Calculated properties

| Crystal | System | Functional | Mean distance to the closest neighbouring atom [Å] | out-of-plane distance between the outermost atoms [Å] | dNN between a substituted site and the rest of the film [Å] |
|---|---|---|---|---|---|
| Ni | (110) slab, ca. 7 Å thick, outermost nickel exchanged for iron | PBEsol | 2.391 | 6.014 | 2.387 |